First-principles data

formula, case, functional, remark, NQCC C_Q for ¹⁷O [MHz]
a-InGaZnO4, "O atom (bonded to 2 Ga and 1 Zn; 2.82 Å from the defect) (the higher in coupling of 2 such) at an O vacancy holding one H (charge -1; as H on metal; the missing O was bonded to 2 Ga and 1 Zn; nearest metals Ga at 1.6 Å, Zn at 1.6 Å, Ga at 1.9 Å, Zn at 3.6 Å and Ga at 3.8 Å)", LAK on r2SCAN geometries, "such values missed their lab check; a learned potential made the glass; metals trap two of the electrons, and in HSE06 such forms are almost never as stable as charge +1; includes a lasting rearrangement of the glass", 4.68